DFT results

We ran DFT-PBEsol on SrPbZrTiO6 (P4mm) (+3% uniaxial strain along [001], other dimensions held) and found that its strain energy per atom is 4.310 meV atom⁻¹ and its uniaxial stress (tension positive) is 3.486 GPa. When HfTi$_4$V$_2$N$_7$ (R3m) (-2.25% biaxial strain parallel to (0001)) is calculated with GFN1-xTB (tight binding) (remark: doubtful: it relaxed to a cell whose proportions differ from the given one's by over 8%), the strain energy per atom is 14.27 meV atom⁻¹ and the direction-averaged in-plane stress σ$_{ip}$ (positive for tension) is -12.48 GPa. We ran DFT-r2SCAN on Ba$_6$SiGeO$_{10}$ (I$\bar{4}$2m) (+1% biaxial strain parallel to (110)) and found that its strain energy per atom is 1.217 meV atom⁻¹ and its direction-averaged in-plane stress σ$_{ip}$ (positive for tension) is 1.335 GPa. We ran DFT-PBEsol on W3MoO12 (Pmm2) (-1.6% biaxial strain in the (001) plane) (remark: doubtful) and found that its strain energy per atom is 9.508 meV atom⁻¹. We ran PET-MAD-S 1.6 (machine-learned potential) on WMoN$_2$ (Pmm2) (sheared by +6.75% between the [010] and [100] axes) and found that its strain energy per atom is 13.93 meV atom⁻¹ and its shear stress τ is 6.944 GPa. We ran Tersoff (force field) on Ge$_5$Si (Imm2) (uniaxially strained by -2% along [100]) and found that its strain energy per atom is 4.002 meV atom⁻¹ and its uniaxial stress (tension positive) is -2.866 GPa. When orthorhombic-I HfO$_2$ (+1.6% biaxial strain parallel to (001)) is calculated with DFT-PBEsol, the strain energy per atom is 7.775 meV atom⁻¹ and the direction-averaged in-plane stress σ$_{ip}$ (positive for tension) is 7.042 GPa. We ran DFT-PBEsol on CuGaW$_2$O$_8$ (P2) (uniaxial [001] strain of -3.6%, laterally clamped) and found that its strain energy per atom is 14.15 meV atom⁻¹ and its uniaxial stress (tension positive) is -12.19 GPa. We ran MACE-MPA-0 (machine-learned potential) on Cd$_6$S$_5$Se (Cm) (+2% biaxial strain parallel to (001)) and found that its strain energy per atom is 3.702 meV atom⁻¹ and its direction-averaged in-plane stress σ$_{ip}$ (positive for tension) is 1.092 GPa. When CdZn$_3$Te$_4$ (P3m1) (uniaxially strained by +1.5% along [0001]) is calculated with SevenNet-l3i5 (machine-learned potential), the strain energy per atom is 1.524 meV atom⁻¹ and the uniaxial stress (tension positive) is 1.039 GPa. We ran rigid-ion Morse (force field) on Mg$_3$Zn$_2$O$_5$ (R$\bar{3}$m) (uniaxially strained by +3% along [0001]) and found that its strain energy per atom is 7.215 meV atom⁻¹ and its uniaxial stress (tension positive) is 8.418 GPa. We ran PET-OMat-S (machine-learned potential) on La$_3$AgSiS$_7$ (P6$_3$) (uniaxial [0001] strain of -2.25%, laterally clamped) and found that its strain energy per atom is 4.018 meV atom⁻¹ and its uniaxial stress (tension positive) is -2.587 GPa. When Cs$_2$TlBiBr$_6$ (Fm$\bar{3}$m) (-0.8% biaxial strain parallel to (001)) is calculated with PET-OMAD-S+D3(BJ) (machine-learned potential), the strain energy per atom is 0.846 meV atom⁻¹ and the direction-averaged in-plane stress σ$_{ip}$ (positive for tension) is -0.450 GPa. We ran DFT-r2SCAN on Ge7SeTe6 (R3) (-2.4% biaxial strain in the (0001) plane) and found that its strain energy per atom is 8.766 meV atom⁻¹ and its direction-averaged in-plane stress σ$_{ip}$ (positive for tension) is -2.057 GPa. When CoPd2Ni3 (C2) (-1% uniaxial strain along [001]) is calculated with MACE-MPA-0 (machine-learned potential), the strain energy per atom is 0.676 meV atom⁻¹ and the uniaxial stress (tension positive) is -1.679 GPa. When Sc$_2$In$_3$AlN$_6$ (Pm) (uniaxially strained by +1% along [100]) is calculated with SevenNet-l3i5 (machine-learned potential), the strain energy per atom is 0.816 meV atom⁻¹ and the uniaxial stress (tension positive) is 2.158 GPa. When Mg$_7$ZnO$_8$ (P2/m) (-3% biaxial strain parallel to (010)) is calculated with DFT-PBE, the strain energy per atom is 20.96 meV atom⁻¹ and the direction-averaged in-plane stress σ$_{ip}$ (positive for tension) is -11.83 GPa. We ran MACE-MPA-0 (machine-learned potential) on GeSi3 (Cm) (+2% uniaxial strain along [001], other dimensions held) and found that its strain energy per atom is 3.041 meV atom⁻¹ and its uniaxial stress (tension positive) is 2.146 GPa. We ran PBE+D3 on Bi3Sb (Pm) (+2.25% uniaxial strain along [001], other dimensions held) and found that its strain energy per atom is 3.165 meV atom⁻¹ and its uniaxial stress (tension positive) is 1.232 GPa. We ran DFT-r2SCAN on In$_4$AlAs$_5$ (R3m) (sheared by +4.5% between the [0001] and [1$\bar{1}$00] axes) and found that its strain energy per atom is 4.606 meV atom⁻¹ and its shear stress τ is 1.186 GPa. When cinnabar-type CdTe (P3$_1$21) (+0.75% biaxial strain parallel to (0001)) is calculated with Stillinger-Weber (force field), the strain energy per atom is 0.427 meV atom⁻¹ and the direction-averaged in-plane stress σ$_{ip}$ (positive for tension) is 0.278 GPa. We ran DFT-PBE on Sr$_2$HfTiO$_6$ (Amm2) (+1.5% biaxial strain parallel to (100)) and found that its strain energy per atom is 4.125 meV atom⁻¹ and its direction-averaged in-plane stress σ$_{ip}$ (positive for tension) is 3.126 GPa. We ran PET-OMat-S (machine-learned potential) on Pt$_2$Ni$_2$GeSi$_3$ (Pm) ((010) in-plane biaxial strain of -2.4%, no out-of-plane cell relaxation) and found that its strain energy per atom is 18.28 meV atom⁻¹ and its direction-averaged in-plane stress σ$_{ip}$ (positive for tension) is -9.140 GPa. We ran AM05 on LuYO$_3$ (P3m1) (uniaxial [11$\bar{2}$0] strain of +1%, laterally clamped) and found that its strain energy per atom is 0.880 meV atom⁻¹ and its uniaxial stress (tension positive) is 2.605 GPa.